{"formula": "tetragonal NiInLa2B2N2", "sg": "No. 115", "xc": "HISS+SOC", "average volume per atom [Å³ per atom]": 14}
{"formula": "monoclinic KCsGe2F6", "sg": "No. 6", "xc": "PBEsol", "remark": "without LO-TO splitting", "maximum zone-center phonon frequency (no LO-TO splitting) [cm⁻¹]": 541}